crystal, method, remark, n-type Schottky barrier height [eV], p-type Schottky barrier height [eV]
hexagonal Ti (0001) contact on 6H SiC (10-10), r2SCAN+rVV10 with HSE06 band edges, this method failed a lab check: a barrier's change between two metals on one substrate, 0.979, 1.94